Simulation summary

crystal & symmetry & theory & atomic volume [Å3/atom] \\
\hline
epsilon-NiIn & P6/mmm & DFT-r2SCAN & 17.0 \\